First-principles data

* trigonal HgCdTe2 (P3m1), (11-20)-oriented surface, d_slab = 11.7 Å: PBE+rVV10L IP 5.2 eV
* rhombohedral BiSbSe3 (R3m), 2D slab, 2-layer-thick film: PBEsol+D3 (remark: doubtful) IP 5.4 eV
* MgGeO3 (C2/m), (001) surface, 5.7 Å film: DFT-PBE IP 6.6 eV
* Ga2SeS (P63mc), sheet, 4 layers: r2SCAN+D3(BJ) (remark: doubtful) IP 5.3 eV
* orthorhombic AgLiF2 (Pmn2_1), (100)-oriented surface, d_slab = 9.4 Å: DFT-PBEsol IP 6.0 eV
* monoclinic Pt2Sn2S3Se5 (Pm), 2D slab, 2-layer-thick film: rev-vdW-DF2 (remark: doubtful) IP 5.7 eV
* ZrO2 (P42/nmc), (100) surface, 10.8 Å film: PBE0@PBE IP 7.3 eV
* Sc2SeTe2, V_Te (q = 0) center (6-fold site) in a sheet, 35 atoms per supercell: DFT-PBEsol (remark: doubtful) IP 5.1 eV
* rhombohedral Pb2SSe (R-3m), (11-20)-oriented surface, d_slab = 4.3 Å: DFT-HSE06 IP 5.3 eV
* PbPTe3, sheet: HSE06@PBE IP 5.5 eV
* monoclinic LuLaS3 (P2_1/m), (100)-oriented surface, d_slab = 6.9 Å: HSE06@PBE IP 6.0 eV
* monoclinic lithium metaborate, (010)-oriented surface, d_slab = 10.9 Å: AM05 IP 6.4 eV